DFT results

Formula  Symmetry  System  Functional  Remark  Result  experiment
Pd5AuIn2  I4/mmm  neutral palladium vacancy (next to 2 Au, 4 In and 6 Pd), 32-atom supercell  MGGAC  -  density of states within about 0.4 eV of the Fermi energy 0.391 states/eV per atom  -
Pt2NiCuAl6  Cm  substitutional gold on the platinum site (next to 8 Al, 2 Cu and 1 Pt), 1 of 6 replaced  r²SCAN  -  unit-cell parameter a 12.38 Å; lattice constant b 4.163 Å; lattice parameter c 7.252 Å; average distance from the dopant site to its 11 nearest neighbors 2.702 Å; per-atom volume change ΔV/V_0 0.675 %  -
TiIrGe  P-62c  neutral iridium vacancy (10-fold site), 36-atom supercell  HSE  -  density of states within about 0.4 eV of the Fermi energy 0.246 states/eV per atom  -
yttrium lithium fluoride (LiYF4)  I41/a  neutral yttrium vacancy, 24-atom supercell  HSE  doubtful: the cell, or its vacuum, may be too small for this result  computed maximum gap around the Fermi energy 6.111 eV; computed highest occupied to lowest unoccupied eigenvalue gap 3.079 eV  undoped LiYF4 (I41/a): band gap 10.48 eV
Pt  -  (111) film, about 9 Å thick, with Pd for the outermost Pt  r²SCAN  -  density of states within about 0.2 eV of the Fermi energy 1.891 states/eV per atom  -
Ag2CuNTe4  P-421m  -  HSE  -  formation energy 0.31 eV/atom  -
VFeCo4B8  C2/m  -  PET-OMat-S (machine-learned potential)  -  volume 7.7 Å³/atom  -
Sn4S3Se4Te  Pm  neutral tin vacancy (next to 4 S and 2 Se), 24-atom cell, chemical potentials of the pure elements  LDA  doubtful: it includes the strain energy of another functional's geometry  formation enthalpy 3.93 eV  -
Na2LiRhH6  Fm-3m  substitutional magnesium on the lithium site, 1 of 4 replaced  GAM  doubtful  total spin moment m_s of the cell 0.481 μB; largest single-site spin moment (m_max) 0.072 μB  -
Ta5Mo2  R-3m  (0001) facet, 13.0 Å thin film  TM  -  work function φ 3.74 eV  -
Co4CuAl5  P4/mmm  (1 0 1) facet, 11.1 Å thin film  GGA-PBEsol  -  surface energy γ 2.81 J m⁻²  -
SrTa2Nb2O6  P4/mmm  -  r²SCAN  -  unit-cell parameter a 4.161 Å; lattice parameter c 8.077 Å  -